Simulation summary

formula  case  theory  remark  result
amorphous SiO2 with 4.1 OH per nm²  band of the C-C stretch of CH bonded to two C and Hf (mixed with the skeletal bend at Hf bonded to five C, two N and O; the lower in wavenumber of 2 such; one mode per cell) at the reacting site before the step O-H* + O-Hf(C5H5)(NMe2)2* → (O)2Hf(C5H5)(NMe2)* + HNMe2 (earlier: HfCp(NMe2)3 binds at O-H and loses NMe2 as HNMe2), 1.5 nm² cell  DFT-PBEsol  not checked against measurements; one small patch, and a learned potential made the glass  I$_{IR}$ per cell (E ⊥ surface) 0.4 km/mol
otherwise H-covered Si(110)  band of the rock of GeH3 bonded to Si (mixed with the motion of the slab's own bonds; 2 modes per cell) at the reacting site after the step GeH4(g) → GeH3* + H* (at two bonded surface atoms (bare Si and bare Si)), 1.3 nm² cell  DFT-PBEsol  not checked against measurements; the product may have lower forms; rough, from few k-points  infrared intensity per cell, sum of the two in-plane polarizations 2.4 km/mol
β-Si$_{3}$N$_{4}$(0001) functionalized with NH$_{2}$ at 6.0/nm² and NH at 6.0/nm²  band of the rock of NH2 bonded to Si (one mode per cell) at the reacting site before the step N-MoCl4* + NH3 → N-MoCl3(NH2)* + HCl (earlier: MoCl5 binds at N-H and loses Cl as HCl; one surface proton had also moved), 1.5 nm² surface cell  r2SCAN+rVV10  not checked against measurements; less sure, as it couples to atoms that were held  I$_{IR}$ per cell (E ⊥ surface) 1.0 km/mol
Ru(0001) (clean)  band of the torsion of CH3 bonded to Ru and Si (2 modes per cell) at the reacting site before the step Cl* + SiMe3* → SiMe3Cl (earlier: SiMe3Cl dissociates at its bond to Cl), 1.0 nm² surface cell  r2SCAN+rVV10  not checked against measurements  I$_{IR}$ per cell (E ⊥ surface) 7.2 km/mol
Ge(111) with a full monolayer of Cl in on-top sites  band of the Ge-Cl stretch of Cl bonded to Ge (mixed with the motion of the slab's own bonds; 9 modes per cell), 1.2 nm² surface cell  rev-vdW-DF2  not checked against measurements  I$_{IR}$ per cell (E ⊥ surface) 45 km/mol
hydroxylated monoclinic HfO2(-111), with 2.3 terminal OH and 2.3 bridging OH per nm²  band of the skeletal bend at C bonded to two C and N (mixed with the bend of CH bonded to two C; the highest in wavenumber of 4 such; one mode per cell) at the reacting site after the step OH* + aniline → NHPh* + H2O, 1.3 nm² cell  r2SCAN+rVV10  not checked against measurements; the product may have lower forms  I$_{IR}$ per cell (E ⊥ surface) 28 km/mol
GaN(0001), with NH2 on three in four of the top Ga atoms and NH3 on the rest  band of the scissor of NH2 bonded to Ga (mixed with the antisymmetric deformation of NH3 bonded to Ga; the 2nd highest in wavenumber of 4 such; 3 modes per cell), 1.0 nm² cell  DFT-PBEsol  not checked against measurements; the slab has an unscreened polarization field; rough, from few k-points  infrared intensity per cell, sum of the two in-plane polarizations 36 km/mol
hydroxylated α-Al$_{2}$O$_{3}$(0001) (15.3 bridging OH/nm²)  band of the antisymmetric Mo-F stretch of F bonded to Mo (mixed with the bend of OH bonded to two Al; 2 modes per cell) at the reacting site before the step O-H* + O-MoF5* → (O)2MoF4* + HF (earlier: MoF6 binds at O-H and loses F as HF), 1.4 nm² surface cell  rev-vdW-DF2  not checked against measurements; less sure, as it couples to atoms that were held  I$_{IR}$ per cell (E ⊥ surface) 30 km/mol
H-passivated Si$_{0.5}$Ge$_{0.5}$(100)-2×1 surface with one H atom per dimer atom  band of the rock of CH3 bonded to Si (mixed with the antisymmetric Si-C stretch of CH3 bonded to Si; the 2nd highest in wavenumber of 3 such; 2 modes per cell) at the reacting site after the step Si-H* + SiMe3(NMe2) → Si-SiMe3* + HNMe2, 1.2 nm² surface cell  DFT-PBEsol  not checked against measurements; one random arrangement of the alloy; the product may have lower forms  I$_{IR}$ per cell (E ⊥ surface) 0.8 km/mol